First-principles data

CsPdPuCl6 (space group P312, no. 149) was studied in r2SCAN+U, where its net magnetization equals 0.11 T.